DFT results

Formula & Symmetry & Case & Theory & Remark & Result \\
\hline
YAuBi2 & - & (101) film, about 8 Å thick ({112} on the underlying tetragonal axes), with Sb for the outermost Bi & rev-vdW-DF2 & - & density of states within about 0.2 eV of the Fermi energy 0.473 states/eV per atom \\
Nb$_3$Au$_2$ & I4/mmm & (1 1 0)-oriented surface, film 7.2 angstroms in thickness & GGA-PBEsol & - & density of states within about 0.2 eV of the Fermi energy 0.871 states/eV per atom \\
Ta$_4$W$_3$Mo$_4$ & C2/m & (1 0 0)-oriented surface, film 14.3 angstroms in thickness & DFT-LDA & - & density of states within about 0.2 eV of the Fermi energy 0.758 states/eV per atom \\
CaBSi & P-6m2 & (11-20) surface, 8.8 Å film & DFT-LDA & doubtful & density of states within about 0.2 eV of the Fermi energy 0.382 states/eV per atom \\
Mg$_2$Pd$_4$Sn$_3$ & - & (001)-oriented film, approximately 9 Å in thickness, {0001}-oriented in the parent hexagonal frame, silicon in place of the outermost tin & GGA-PBEsol & - & density of states within about 0.2 eV of the Fermi energy 0.433 states/eV per atom \\
WCo$_5$ & P$\bar{6}$2m & - & HSE & doubtful: the cells may be in different spin or electronic states, so their differences needn't come from the stated change & density of states within about 0.2 eV of the Fermi energy 0.426 states/eV per atom; spin polarization near E$_F$ 18.45 %; maximum local spin moment 1.895 μ_B \\
CoAlGe & P4/nmm & (1 0 0)-oriented surface, film 5.8 angstroms in thickness & DFT-LDA & - & density of states within about 0.2 eV of the Fermi energy 0.815 states/eV per atom; spin polarization near E$_F$ -17.19 %; maximum local spin moment 0.262 μ_B \\
MgAgBi & - & (110)-oriented film, ~12 Å thick, outermost Ag replaced by Hg & DFT-LDA & - & density of states within about 0.2 eV of the Fermi energy 0.440 states/eV per atom \\
GdTe$_2$ & P4/nmm & - & r²SCAN & doubtful & density of states within about 0.2 eV of the Fermi energy 0.181 states/eV per atom \\
Zr$_3$Ni$_4$Si$_2$ & P$\bar{6}$2m & (10$\bar{1}$0)-oriented surface, film 16.3 angstroms in thickness & r²SCAN & - & density of states within about 0.2 eV of the Fermi energy 0.899 states/eV per atom \\
Ca$_4$Mg & P$\bar{4}$2$_1$c & (1 1 0)-oriented surface, film 9.9 angstroms in thickness & r²SCAN & doubtful & density of states within about 0.2 eV of the Fermi energy 0.996 states/eV per atom \\
HfCuSi$_2$ & P4/nmm & (1 0 0)-oriented surface, film 9.1 angstroms in thickness & r²SCAN & - & density of states within about 0.2 eV of the Fermi energy 0.456 states/eV per atom \\
Hf$_2$ZnC & P6$_3$/mmc & - & HISS & - & density of states within about 0.2 eV of the Fermi energy 0.340 states/eV per atom \\
ordered Ba$_{0.5}$Ca$_{0.5}$Au & P4/mmm & (1 1 0)-oriented surface, film 8.0 angstroms in thickness & r2SCAN+D4 & - & density of states within about 0.2 eV of the Fermi energy 0.699 states/eV per atom \\
Sc$_3$NiZn$_2$ & Cmmm & (0 1 0)-oriented surface, film 20.6 angstroms in thickness & optB88-vdW & - & density of states within about 0.2 eV of the Fermi energy 0.832 states/eV per atom \\
MgY3Ir2 & P4/mmm & - & OFR2 & - & density of states within about 0.2 eV of the Fermi energy 0.575 states/eV per atom \\